First-principles data

Ag2RbAsS4 (I-42m) by r2SCAN => D_calc 4.28 g/cm³, E_hull (compound itself excluded from the hull) -8 meV per atom, atomisation energy per atom 3.10 eV atom⁻¹